At the DFT (r2SCAN) level, Ga2Te3 (space group R-3m) shows an electronic density of states near the Fermi level (within about 0.2 eV) of 0.276 states/eV per atom.
At the DFT (r2SCAN) level, CdGa2SnO6 (space group P-6m2) shows an electronic density of states near the Fermi level (within about 0.2 eV) of 0.093 states/eV per atom.
According to DFT (PBE), In2CO (space group P3m1) has an electronic density of states near the Fermi level (within about 0.2 eV) of 0.194 states/eV per atom, a Fermi-surface average of vF of 4.120 10⁵ m/s, a polycrystalline shear modulus in the Voigt-Reuss-Hill approximation of 33.77 GPa, an E_VRH of 90.67 GPa, an elastic tensor component C11 of 152.2 GPa and an elastic tensor component C12 of 94.29 GPa.
At the PW91 level, HfCoGa5 (space group P4/mmm) (+1% biaxial strain in the (001) plane, other dimensions held) shows an electronic density of states near the Fermi level (within about 0.2 eV) of 0.393 states/eV per atom.
According to DFT (PBEsol), D022 ZrAl3 (on the lattice of ZrGa3) has an electronic density of states near the Fermi level (within about 0.2 eV) of 0.309 states/eV per atom, a direction-averaged ωp of 4.697 eV, a bare c-axis plasma frequency ωp,c of 4.393 eV, a (ρλ)_avg over directions of 15.70 10⁻¹⁶ Ω m², a ρλ figure of merit for basal-plane transport of 15.21 10⁻¹⁶ Ω m² and a product of resistivity and electron mean free path along the c direction of 16.77 10⁻¹⁶ Ω m².
At the DFT (LDA) level, Au5Ag2 (space group No. 166) shows an electronic density of states near the Fermi level (within about 0.2 eV) of 0.289 states/eV per atom.
At the DFT (LDA) level, Co2NiSn (space group No. 225) shows an electronic density of states near the Fermi level (within about 0.2 eV) of 1.531 states/eV per atom, a Fermi-surface average of vF of 1.957 10⁵ m/s, a spin polarization near the Fermi level of -59.24 % and a max. atomic spin moment ms of 0.824 μB.
At the DFT (PBEsol) level, kesterite Cu2NiSnSe4 (+0.5% biaxial strain in the (110) plane) shows an electronic density of states near the Fermi level (within about 0.2 eV) of 0.713 states/eV per atom, a strain energy of 0.283 meV atom⁻¹ and a mean in-plane stress σ∥ (positive = tensile) of 0.419 GPa.
At the DFT (PBEsol) level, B2 NiAl (space group Pm-3m) (+0.75% biaxial strain in the (111) plane) shows an electronic density of states near the Fermi level (within about 0.2 eV) of 0.417 states/eV per atom, a Fermi-surface average of vF of 6.994 10⁵ m/s, a strain energy of 1.469 meV atom⁻¹ and a mean in-plane stress σ∥ (positive = tensile) of 2.598 GPa.
At the DFT (PBE) level, TaVSe5 (space group No. 107) shows an electronic density of states near the Fermi level (within about 0.2 eV) of 0.688 states/eV per atom.
At the DFT (PBE) level, AgCuMn2Sb2 (space group No. 115) (+1.5% biaxial strain in the (001) plane, other dimensions held) shows an electronic density of states near the Fermi level (within about 0.2 eV) of 0.471 states/eV per atom and a max. atomic spin moment ms of 3.949 μB.
According to RPBE, β-Ti has an electronic density of states near the Fermi level (within about 0.2 eV) of 2.306 states/eV per atom and a Fermi-surface average of vF of 2.953 10⁵ m/s.
At the DFT (PBE) level, BaZrS2 (space group No. 166) (+1.5% uniaxial strain along [1-100]) shows an electronic density of states near the Fermi level (within about 0.2 eV) of 0.513 states/eV per atom, a Fermi-surface average of vF of 3.753 10⁵ m/s, a strain energy of 0.944 meV atom⁻¹ and a σ (uniaxial, tension positive) of 0.960 GPa.
According to SCAN, Li2PdIn (space group F-43m) has an electronic density of states near the Fermi level (within about 0.2 eV) of 0.349 states/eV per atom and a Fermi-surface average of vF of 9.372 10⁵ m/s.
According to DFT (PBE), a sheet of SnReS2Se2 has an electronic density of states near the Fermi level (within about 0.2 eV) of 0.344 states/eV per atom.
According to DFT (LDA), CrZrCN (space group No. 160) (-1.5% biaxial strain in the (0001) plane, other dimensions held) (remark: not the ground state) has an electronic density of states near the Fermi level (within about 0.2 eV) of 0.693 states/eV per atom, a Fermi-surface average of vF of 2.595 10⁵ m/s, a spin polarization near the Fermi level of 50.73 % and a max. atomic spin moment ms of 1.776 μB.
At the DFT (r2SCAN) level, ScB4As5 (space group No. 160) shows an electronic density of states near the Fermi level (within about 0.2 eV) of 0.347 states/eV per atom.
According to DFT (LDA), a 2D slab of AgGaSSe has an electronic density of states near the Fermi level (within about 0.2 eV) of 0.635 states/eV per atom and a mean 2D Young's modulus of 20.11 N/m.
At the rev-vdW-DF2 level, CuO (space group No. 64) (-2.4% biaxial strain in the (001) plane) shows an electronic density of states near the Fermi level (within about 0.2 eV) of 0.813 states/eV per atom, a strain energy of 7.490 meV atom⁻¹ and a mean in-plane stress σ∥ (positive = tensile) of -4.647 GPa.
According to RPBE, BaMgBiCl (space group P4/nmm) (at 1.5 GPa) has an electronic density of states near the Fermi level (within about 0.2 eV) of 0.235 states/eV per atom.
According to DFT (LDA), HfZrC2 (space group No. 166) (+2% biaxial strain in the (0001) plane) has an electronic density of states near the Fermi level (within about 0.2 eV) of 0.147 states/eV per atom, a strain energy of 15.30 meV atom⁻¹ and a mean in-plane stress σ∥ (positive = tensile) of 10.00 GPa.
According to DFT (PBEsol), BaCo2As2 (space group I4/mmm) (+1.5% biaxial strain in the (001) plane) has an electronic density of states near the Fermi level (within about 0.2 eV) of 0.863 states/eV per atom, a spin polarization near the Fermi level of 25.97 %, a max. atomic spin moment ms of 0.319 μB, a strain energy of 0.407 meV atom⁻¹ and a mean in-plane stress σ∥ (positive = tensile) of 0.472 GPa.
At the DFT (PBEsol) level, CoAgCu2 (space group P4/mmm) shows an electronic density of states near the Fermi level (within about 0.2 eV) of 0.820 states/eV per atom, a spin polarization near the Fermi level of -67.92 % and a max. atomic spin moment ms of 1.637 μB.
According to PBE+D3(BJ), Ti2VS2Se4 (space group No. 156) (-0.75% uniaxial strain along [1-100]) has an electronic density of states near the Fermi level (within about 0.2 eV) of 0.363 states/eV per atom, a spin polarization near the Fermi level of 14.96 %, a max. atomic spin moment ms of 0.973 μB, a strain energy of 0.510 meV atom⁻¹ and a σ (uniaxial, tension positive) of -0.878 GPa.